DFT results

crystal; symmetry; functional; result
ErFe5Al7; Imm2; r²SCAN+DMFT at 600 K with a fixed double counting; "resistivity change with the assumed scattering rate scaled by 0.1 9 %; paramagnetic PF (DMFT, 600 K) 0.2 μW/(cm K²); electronic contribution to the thermal conductivity of the paramagnetic phase at 600 K (DMFT) 10.3 W/m-K"
GaAl3As4; P-43m; G₀W₀@r²SCAN (with r²SCAN's spin-orbit coupling added); "minimum vertical band gap from one-shot GW with spin-orbit coupling 2.26 eV; calculated energy of the minimum direct gap above Eg in G₀W₀ with SO coupling 0.19 eV"
CsScTe2(10-11); R-3m; r²SCAN; γ_surf 0.29 J m⁻²
RbIn2As2(2 0 1); C2/m; r²SCAN+rVV10; workfunction 3.93 eV
Ba9Ca3La4Fe8O30; P1; r²SCAN+U; "ρ 5.71 g/cc; energy above the convex hull of competing phases -2 meV per atom"
Cu2HgGeSeS3(0 0 1); Cm; r²SCAN; γ_surf 0.35 J m⁻²
BaRh2; Fd-3m; r²SCAN+rVV10; total magnetic moment per atom 0.17 μB/atom
BaSrNBr; R3m; HSE; "calculated smallest direct gap 2.54 eV; ρ 4.94 g/cc; energy above the convex hull of competing phases 5 meV per atom"